Computed values

Crystal; Space group; Method; net magnetic moment μ [μB/atom]
cubic intermetallic TaFeRhZn; F-43m; r2SCAN; 0.00
hexagonal rubidium mercury fluoride (Rb5Hg3F12); P-62m; r2SCAN; 0.05
monoclinic intermetallic La2Y3Pt2; C2/m; r2SCAN; 0.17
CsNpSeF2; Cmcm; r²SCAN+rVV10; 0.80
hexagonal yttrium molybdenum antimonide (Y6MoSb2); P-62m; r²SCAN+rVV10; 0.08
Fr2CuI4; P21/m; r²SCAN+rVV10; 0.00
monoclinic C14H10MnN6Ni; C2/m; r²SCAN+rVV10; 0.00
cubic intermetallic Nb6FeNi; Pm-3; r2SCAN; 0.00